Computed values

r2SCAN+D4 run on MgAg2SiS4 (I-42m, tetragonal) finished: direction-averaged hole mass mh (harmonic mean) = 1.157 m_0
r²SCAN run on (11-20) B4PAsSb2 surface (R3m, rhombohedral), 8.7 Å thick film finished: conduction band minimum below the vacuum level = 4.65 eV
r²SCAN run on Li4NbFe3O12 (P2, monoclinic), Ru(Fe) center (site 2 of 3), 1 in every 6 substituted (remark: not the ground state) finished: unit-cell edge length a = 4.823 angstrom, lattice parameter b = 8.175 angstrom, unit-cell parameter c = 4.900 angstrom, ⟨d⟩ from the doped site to its 6 NNs = 1.933 angstrom, relative variation of the volume per atom = 1.715 %
optB88-vdW run on Sc8As3Te4S (R-3m), neutral Sc vacancy (next to 3 As and 3 Te), 32-atom cell finished: D(E) averaged from about 0.4 eV below to about 0.4 eV above EF = 0.446 states/eV per atom
LDA run on Mg2Ge2P3Sb (C2, monoclinic) (remark: doubtful: it includes the strain energy of another functional's geometry) finished: ΔEf = -0.21 eV/atom
r²SCAN run on (11-20) BaSrCu2Si2 surface (P-3m1, trigonal), 6.1 Å thick film finished: surface formation energy = 0.90 J/m²
mBEEF run on PbTe2 (I4/mcm, tetragonal), Br(Te) center, 1 in every 16 substituted finished: substitutional energy = -0.49 eV
HSE run on (10-10) CaZnO2 surface (P3121, trigonal), 15.7 Å thick film finished: surface formation energy = 0.98 J/m²
HISS run on CaBi2S4 (R-3m, rhombohedral), 2D form, 2 layers thick finished: E_vac − E_VBM = 7.06 eV
HSE run on (0 0 1) MgCo4Ge6 surface (I-42m, tetragonal), 12.9 Å thick film (remark: doubtful: it includes the strain energy of another functional's geometry) finished: surface formation energy = 1.61 J/m²
LDA run on Sc5Ga2Te (Fmmm, orthorhombic), V(Te) (q = 0) center, relative to the pure elements, supercell of 32 atoms (remark: doubtful: it includes the strain energy of another functional's geometry) finished: formation energy E_f = 4.45 eV
GGA-PBEsol run on (1 0 0) La3AlO surface (Cmcm, orthorhombic), 5.7 Å thick film finished: surface formation energy = 0.97 J/m²
LDA run on In2Hf2O7 (C2/m, monoclinic) (remark: doubtful: it includes the strain energy of another functional's geometry) finished: ΔEf = -2.76 eV/atom
LDA run on Ga8PAs4Sb3 (Cm, monoclinic), V(Ga) (q = 0) center (site 5 of 8), 32-atom host supercell (remark: doubtful) finished: total magnetization of the cell = 0.009 μ_B, maximum site-projected spin moment = 0.001 μ_B
LDA run on keatite (silica), V(O) (q = 0) center (site 3 of 3), 36-atom host supercell finished: computed largest spacing between adjacent energy levels near the Fermi level = 5.059 eV, computed HOMO-LUMO gap = 5.059 eV [measured: undoped SiO2 (amorphous, fused silica): band gap = 9.0 eV (298 K)]
r²SCAN run on (0 0 1) clinopyroxene NaFeGe2O6 surface, 10.5 Å thick film (remark: not the ground state) finished: surface formation energy = 1.25 J/m²
LDA run on (11-20) TiAuAl surface (P-6m2, hexagonal), 10.9 Å thick film finished: D(E) averaged from about 0.2 eV below to about 0.2 eV above EF = 1.123 states/eV per atom
r²SCAN run on GeSi8C3 (Pmm2, orthorhombic), Ge(C) (q = 0) center (next to 1 C), 24-atom host supercell finished: maximum change in position of a host atom = 0.423 angstrom
LDA run on LaGeI (P-3m1, trigonal), O(i) (q = 0) center, 24-atom host supercell finished: D(E) averaged from about 0.4 eV below to about 0.4 eV above EF = 0.234 states/eV per atom
GGA-PBEsol run on MnFe9CoPt (P4mm, tetragonal), Al(Fe) center (site 2 of 6), 1 in every 18 substituted finished: substitutional energy = -0.60 eV
r²SCAN run on KMnSbI6 (P312), (11-20) surface, 11.3 Å film finished: surface formation energy = 0.13 J/m²
r²SCAN run on (1 0 0) ZrAl2Si surface (I4/mmm, tetragonal), 3.8 Å thick film finished: D(E) averaged from about 0.2 eV below to about 0.2 eV above EF = 0.877 states/eV per atom
HSE run on (1 0 0) GaAl4N2P3 surface (I-4m2, tetragonal), 7.2 Å thick film finished: conduction band minimum below the vacuum level = 3.86 eV
r²SCAN run on Heusler HfCo2Sn, Ni(Co) center, 1 in every 16 substituted finished: D(E) averaged from about 0.4 eV below to about 0.4 eV above EF = 0.175 states/eV per atom, electron spin polarization in an energy window around EF = 65.86 %, maximum site-projected spin moment = 1.323 μ_B
SCAN run on HfNi2Si2 (I4/mmm, tetragonal), Pt(Ni) center, 1 in every 10 substituted finished: D(E) averaged from about 0.4 eV below to about 0.4 eV above EF = 0.520 states/eV per atom
HISS run on ordered Hf0.75Ti0.25Al2 (R3m, rhombohedral), Sc(Ti) center, 1 in every 4 substituted finished: D(E) averaged from about 0.4 eV below to about 0.4 eV above EF = 0.251 states/eV per atom
GGA-PBEsol run on KZnP, film with its surfaces parallel to the (11-20) planes, approximately 10 Å thick, indexed in the ordered unit cell, with Cs on the outermost K sites finished: mean nearest-neighbor separation = 2.585 angstrom, geometric thickness (center to center of the outermost atoms) = 9.464 angstrom, dNN between a substituted site and the rest of the film = 3.430 angstrom
HSE run on Cd3ZnS2Se2 (Cmm2), neutral Zn-on-Cd antisite (site 1 of 2), 32-atom cell finished: computed largest spacing between adjacent energy levels near the Fermi level = 1.890 eV, computed HOMO-LUMO gap = 1.890 eV
r²SCAN run on (0 1 0) SrPt2In2 surface (C2/m, monoclinic), 8.8 Å thick film finished: surface formation energy = 0.98 J/m²
PET-OMat-S (machine-learned potential) run on AuAg3 (Cmcm, orthorhombic) finished: cell volume per atom = 17.9 A^3/atom
GGA-PBEsol run on (0 1 0) Nb2Te3 surface (C2/m, monoclinic), 3.6 Å thick film finished: E_vac − E_VBM = 4.65 eV
TM run on palladium monotelluride, film with its surfaces parallel to the (11-20) planes, roughly 10 Å in thickness, outermost Pd sites occupied by Fe finished: net magnetization = 0.39 μB/atom